a Si vacancy near the interface of SiO2 on the polar faces of 4H-SiC (model 3), 3.2 Å into the 4H-SiC from interface 1, the Si face, (0001), of 4H-SiC against SiO2, at a site bonded to 4 C
functional: TASK
remark: one site in one model; the defect moves or rebonds away from this site; a broken-symmetry spin state; the same calculation in HSE06 missed its lab check
Et − Ev (+1/0), 4H-SiC: 1.55 eV
Et − Ev (0/-1), 4H-SiC: 0.71 eV